Compound  Space group  Theory  ΔE$_{mix}$ vs. Imm2 SnGe and Imm2 SnSi [meV/atom]
monoclinic ordered Sn$_{0.5}$Si$_{0.125}$Ge$_{0.375}$  #8  PET-OMat-S (machine-learned potential)  6.353